Computed values

Ca1 Co3 O12 V4 (space group P1)
functional: r²SCAN+U
mass density: 5.11 g cm⁻³
energy above the convex hull of competing phases: 57 meV atom⁻¹

Zr5Sn3 (space group P63/mcm)
functional: r2SCAN
mass density: 7.40 g cm⁻³
energy above the convex hull of competing phases: -29 meV atom⁻¹
E_coh per atom: 5.39 eV per atom
density of states at the Fermi level: 0.48 per eV per atom

SrIrTeO6 (space group P312)
functional: r2SCAN
mass density: 6.51 g cm⁻³
energy above the convex hull of competing phases: 28 meV atom⁻¹
E_coh per atom: 4.73 eV per atom

Cu16 S32 Si1 Sn7 Zn8 (space group Cm)
functional: r²SCANh
mass density: 4.53 g cm⁻³
energy above the convex hull of competing phases: 9 meV atom⁻¹

KGe3P3 (space group Pmc21)
functional: r2SCAN
mass density: 3.23 g cm⁻³
energy above the convex hull of competing phases: -3 meV atom⁻¹
E_coh per atom: 3.49 eV per atom

Ce1 N1 P1 Ru1 (space group P4/nmm)
functional: r2SCAN
mass density: 7.26 g cm⁻³
energy above the convex hull of competing phases: -62 meV atom⁻¹
E_coh per atom: 5.95 eV per atom
density of states at the Fermi level: 0.35 per eV per atom

B1 Ru1 Ta1 (space group Pmma)
functional: r2SCAN
mass density: 13.41 g cm⁻³
energy above the convex hull of competing phases: 15 meV atom⁻¹
E_coh per atom: 7.48 eV per atom
density of states at the Fermi level: 0.53 per eV per atom

C1 Y3 (space group P-3m1)
functional: rev-vdW-DF2
mass density: 4.64 g cm⁻³
energy above the convex hull of competing phases: 32 meV atom⁻¹
density of states at the Fermi level: 1.09 per eV per atom

Mo1 Ta1 (space group Cmmm)
functional: r²SCAN+rVV10
mass density: 13.89 g cm⁻³
energy above the convex hull of competing phases: 94 meV atom⁻¹
E_coh per atom: 7.28 eV per atom
density of states at the Fermi level: 0.69 per eV per atom

C1 N1 Ti2 (space group P4/mmm)
functional: PBEsol
mass density: 5.28 g cm⁻³
energy above the convex hull of competing phases: -2 meV atom⁻¹
density of states at the Fermi level: 0.31 per eV per atom

Ga2 P1 Sb1 (space group R3m)
functional: r²SCAN+rVV10
mass density: 5.03 g cm⁻³
energy above the convex hull of competing phases: 90 meV atom⁻¹
E_coh per atom: 3.37 eV per atom

Ge4 S1 Se3 (space group Pmn21)
functional: r2SCAN
mass density: 5.04 g cm⁻³
energy above the convex hull of competing phases: 92 meV atom⁻¹
E_coh per atom: 3.41 eV per atom

BYF (space group C2/m)
functional: r²SCAN+rVV10
mass density: 5.11 g cm⁻³
energy above the convex hull of competing phases: -2 meV atom⁻¹
E_coh per atom: 6.12 eV per atom
experimental value: density 5 g/cm³

La1 O3 Pt1 (space group P21/c)
functional: r2SCAN
mass density: 9.34 g cm⁻³
energy above the convex hull of competing phases: 50 meV atom⁻¹
E_coh per atom: 5.82 eV per atom

Ba2 K1 Nb3 O9 (space group P-3m1)
functional: r2SCAN
mass density: 6.06 g cm⁻³
energy above the convex hull of competing phases: -3 meV atom⁻¹
E_coh per atom: 6.35 eV per atom
density of states at the Fermi level: 0.21 per eV per atom

Ag1 Ga1 Se3 Zn1 (space group I-42d)
functional: r²SCAN+rVV10
mass density: 5.59 g cm⁻³
energy above the convex hull of competing phases: 15 meV atom⁻¹
E_coh per atom: 3.27 eV per atom

Mg26 Se27 Si1 (space group Fm-3m)
functional: r2SCAN
mass density: 4.18 g cm⁻³
energy above the convex hull of competing phases: 38 meV atom⁻¹
E_coh per atom: 3.57 eV per atom

Ag1 Te1 Tl1 (space group Pnma)
functional: r2SCAN
mass density: 8.55 g cm⁻³
energy above the convex hull of competing phases: -12 meV atom⁻¹
E_coh per atom: 2.67 eV per atom

Al1 Bi2 Fe1 O6 (space group Pc)
functional: r2SCAN
mass density: 7.84 g cm⁻³
E_coh per atom: 4.84 eV per atom

Au1 Cu2 (space group P-3m1)
functional: r2SCAN
mass density: 12.95 g cm⁻³
energy above the convex hull of competing phases: 105 meV atom⁻¹
E_coh per atom: 3.66 eV per atom
density of states at the Fermi level: 0.29 per eV per atom

Ge1 Nb1 (space group P213)
functional: PBEsol
mass density: 8.29 g cm⁻³
energy above the convex hull of competing phases: 71 meV atom⁻¹
density of states at the Fermi level: 0.50 per eV per atom

C1 Ce5 Ge3 (space group P63/mcm)
functional: r2SCAN
mass density: 7.10 g cm⁻³
energy above the convex hull of competing phases: 41 meV atom⁻¹
E_coh per atom: 5.06 eV per atom
density of states at the Fermi level: 1.05 per eV per atom

rubidium tetraperoxotantalate (space group I-42m)
functional: r2SCAN
mass density: 4.67 g cm⁻³
energy above the convex hull of competing phases: 97 meV atom⁻¹
E_coh per atom: 4.31 eV per atom

Al4 Ni1 O8 Zn1 (space group F-43m)
functional: r2SCAN
mass density: 4.53 g cm⁻³
energy above the convex hull of competing phases: 35 meV atom⁻¹
E_coh per atom: 5.85 eV per atom